Simulation summary

Ag$_2$FeI$_4$ (No. 121) / r2SCAN / magnetic moment 0.00 μB/atom
sodium monophosphide (NaP) (No. 19) / HSE06 / calculated least direct gap 1.59 eV
La2Mo3O12 (C2/c) / perturbation theory (r2SCAN+U) / electronic permittivity, as AMSET was given it 3.8
Na$_5$Pd$_2$Tl$_5$ (No. 166) / r2SCAN / density 7.82 g/cm³ / energy above competing phases 29 meV/atom / cohesive energy 2.19 eV/atom / states at Fermi level 0.37 per eV per atom
Al$_2$SiTe (No. 122) / r2SCAN / lattice thermal conductivity along a at 300 K by the Boltzmann equation in r2SCAN 16.28 W/(m K) / lattice thermal conductivity along b at 300 K by the Boltzmann equation in r2SCAN 16.28 W/(m K) / lattice thermal conductivity along c at 300 K by the Boltzmann equation in r2SCAN 14.77 W/(m K) / free path beyond which half of the heat is carried at 300 K by the Boltzmann equation in r2SCAN 188.4 nm / mean lattice thermal conductivity with one isotope of each element at 300 K by the Boltzmann equation in r2SCAN 16.59 W/(m K) / share of the heat-carrying phonons' scattering that is by four-phonon collisions at 300 K by the Boltzmann equation in r2SCAN 7.8 %
Sr$_3$Si$_2$As$_4$ (No. 15) / r2SCAN / electronic permittivity by r2SCAN 8.35
Ca4Nb2O9 (P21/c) / HSE06 / calculated band gap 5.03 eV
wurtzite cadmium monosulfide / r2SCAN+rVV10 / lattice thermal conductivity along a at 300 K by the Boltzmann equation in r2SCAN 10.03 W/(m K) / lattice thermal conductivity along b at 300 K by the Boltzmann equation in r2SCAN 10.03 W/(m K) / lattice thermal conductivity along c at 300 K by the Boltzmann equation in r2SCAN 10.83 W/(m K) / free path beyond which half of the heat is carried at 300 K by the Boltzmann equation in r2SCAN 80.2 nm / mean lattice thermal conductivity with one isotope of each element at 300 K by the Boltzmann equation in r2SCAN 10.72 W/(m K) / share of the heat-carrying phonons' scattering that is by four-phonon collisions at 300 K by the Boltzmann equation in r2SCAN 39.3 % [expt.: thermal conductivity = 14 W/(m K) (greenockite, in the basal plane), thermal conductivity = 0.2 W/(cm K) (wurtzite, along c)]
ZnIn$_2$GeAs$_4$ (No. 121) / HSE06 with spin-orbit coupling where it matters, at 300 K / density-of-states mass of the electrons in HSE06 0.04 mₑ
Na3As-type trisodium phosphide / strained cells' levels (r2SCAN, without spin-orbit coupling) / holes' deformation potential 1.8 eV
ZnGa2GeN4 (I-42m) / phonons at Γ and the response to a field (r2SCAN) / static permittivity, as AMSET was given it 10.0 / polar phonon's effective energy 87 meV
Fe5Al8 (I-43m) / r2SCAN / density 4.82 g/cm³ / energy above competing phases 44 meV/atom / cohesive energy 4.22 eV/atom / states at Fermi level 0.39 per eV per atom